DFT results

Task: estimate the r²SCAN result for the La-Pd-Al compound La₂Pd₇Al₁₂ (P-6, #174).
Answer: PDOS(E_F) of lanthanum 5d orbitals per eV per atom of La 0.55, PDOS(E_F) of lanthanum 4f orbitals per eV per atom of La 0.041, PDOS(E_F) of palladium 4d orbitals per eV per atom of Pd 0.13 and PDOS(E_F) of aluminum 3p orbitals per eV per atom of Al 0.22

Task: estimate the r²SCAN result for AuSi₂As₄ (I-42m, #121).
Answer: PDOS(E_F) of gold 5d orbitals per eV per atom of Au 0.15, PDOS(E_F) of silicon 3p orbitals per eV per atom of Si 0.086, PDOS(E_F) of arsenic 4s orbitals per eV per atom of As 0.053 and PDOS(E_F) of arsenic 4p orbitals per eV per atom of As 0.51